[HISS] near-interfacial V_O defect containing 2 added F atoms, a-HfO2 on a-InGaZn4O7, 1.0 angstroms inside the HfO2 (amorphous) from interface 1 (remark: one site in one model; shallow levels aren't counted): stable charge across the gap of amorphous InGaZn4O7 = 0.00 e